We ran DFT (LDA) on the (100) surface of BiCuSeO (P4/nmm) (9.7 Å film) and found that its vacuum work function is 4.48 eV. When GeO4Si(010) surface (Cmmm) (t_film = 12.4 Å) is calculated with DFT-r2SCAN (remark: doubtful: it includes the strain energy of another functional's geometry), the surface energy per unit area is 1.28 J/m^2. We ran PW91 on Hf3Sc(0001) surface (P6_3/mmc) (t_film = 7.6 Å) and found that its electronic density of states near the Fermi level (within about 0.2 eV) is 1.878 states/eV per atom. When a neutral S-on-Sn antisite in HfSnTe3S (Pm) (24-atom cell, from the pure elements) is calculated with DFT (LDA) (remark: doubtful: it includes the strain energy of another functional's geometry), the E_f is 1.05 eV.